Calculated properties

In₃Te₄ [R3̄m], Rh-on-In substitution (site 2 of 2), 1/12 substitution / r2SCAN+rVV10 / density of states N(E) averaged over approximately EF ± 0.4 eV 0.211 states/eV per atom
sodium tin tribromide, Cl-on-Br substitution (next to 3 Na and 3 Sn) in a sheet, 1/12 substitution / vdW-DF3-opt1 (remark: doubtful: it includes the strain energy of another functional's geometry) / substitution energy -0.19 eV
HfTiI6 [P-31m], neutral I vacancy, 24-atom cell / r2SCAN+rVV10 (remark: doubtful: the cells may differ in a second way, such as a distortion that only some of them made, so their differences needn't come from the stated change) / density of states N(E) averaged over approximately EF ± 0.4 eV 0.226 states/eV per atom / spin polarization near the Fermi level 36.10 % / net magnetic moment of the simulation cell (spin only) 4.972 μ_B / maximum local spin moment 1.508 μ_B
TcUC₂ [Pnma], (001) facet, 5.5 Å thick film / DFT-r2SCAN / electron work function 4.81 eV